Computed values

formula	functional	remark	first-neighbour V distance at the step foot [Å]	net Bader charge at the bottom of the step [e]	size of the Hirshfeld local spin moment at the step foot [μB]
single molybdenum adatom at a close-packed step of V(110)	PBEsol	the adatom is metastable, as it's lower once it enters or rearranges the surface	2.29	-0.64	0.00